Calculated properties

Q: What does rSCAN give for the (001) face of orthorhombic Au3Sc (#59) (14.9 Å thin film)?
A: The mean density of states in a window of roughly ±0.2 eV centred on EF is 0.438 states/eV per atom.

Task: estimate the r2SCAN+rVV10 result for trigonal NiRu (#156).
Answer: mean density of states in a window of roughly ±0.2 eV centred on EF 1.173 states/eV per atom

Task: estimate the DFT (LDA) result for a (110) film of MnBiO4 (about 8 Å thick (on the ordered crystal's own axes), with Se for the outermost O).
Answer: mean density of states in a window of roughly ±0.2 eV centred on EF 0.348 states/eV per atom, spin polarization near EF 94.88 % and max. atomic spin moment ms 3.483 μ_B

Q: What does DFT (r2SCAN) give for the (10-11) face of rhombohedral Al3Ga3Y2 (#166) (10.4 Å thin film)?
A: The mean density of states in a window of roughly ±0.2 eV centred on EF is 0.409 states/eV per atom.